Calculated properties

| compound | space group | case | theory | remark | Li local moment for q = 0 (PAW sphere) [μB] |
|---|---|---|---|---|---|
| ordered Ga0.25Al0.75P | #215 | point defect Li_Ga, ordered alloy | r2SCAN | the spin is unsure; this charge state isn't settled | 0.04 |